DFT (r2SCAN) predicts that orthorhombic Zn3Ni13 (space group Amm2) has a bulk elastic modulus of 195 GPa.
DFT (r2SCAN) predicts that InSiS3 (space group P-31m) has a density ρ of 3.45 g/cc, a decomposition energy (negative if stable) of 14 meV per atom and a cohesive energy of the solid of 3.91 eV/atom.
DFT (r2SCAN) gives the (0001) surface of PdTl2As (space group R3m) a molecular H2O adsorption energy (DFT, r2SCAN) of -0.12 eV.
DFT (r2SCAN) gives monoclinic Ni9Zn2O13(0 0 1) (space group C2/m) a ΔE_H* (r2SCAN) of -1.95 eV, a ΔE_S* (r2SCAN) of -0.11 eV and a r²SCAN adsorption energy difference ΔE_H* − ΔE_S* of -1.84 eV.
HSE06+D3 gives triclinic GaIn15Sc16S48 (space group P1) an E_form of -1.43 eV/atom.
DFT (r2SCAN) predicts that the (20-1) surface of Y2IrGe (space group P21/m) has an E_surf of 1.14 J m⁻².
DFT (r2SCAN) predicts that Zr3CTe (space group Cmcm) has an elastic shear modulus of 72 GPa and a modulus of elasticity of 182 GPa.
DFT (r2SCAN) predicts that trigonal AgErTe2(10-11) (space group P3m1) (remark: may be polar) has an E_surf of 0.33 J m⁻².
DFT (r2SCAN) gives beta-WLa2O6 (space group P212121) a density ρ of 7.40 g/cc, a decomposition energy (negative if stable) of 7 meV per atom and a cohesive energy of the solid of 6.92 eV/atom.
r²SCAN+rVV10 gives monoclinic PdBa4 (space group P2/m) a site magnetic moment (max.) of 0.02 μB, a μ_0M_s of 0.01 T and a spin polarization ratio at the Fermi energy (absolute value) of 8 %.
DFT (r2SCAN) predicts that monoclinic Al7Mg2 (space group C2/m) has a total magnetic moment per atom of 0.00 μ_B/atom.
r²SCAN+rVV10 gives rhombohedral Bi2Sn3Sb6 (space group R-3m) a total magnetic moment per atom of 0.00 μ_B/atom.